Calculations on Zn2SeO (P-4m2) with DFT (PBEsol) (remark: doubtful) yield a directional harmonic mean hole mass ⟨1/m_h*⟩⁻¹ of 0.628 m₀.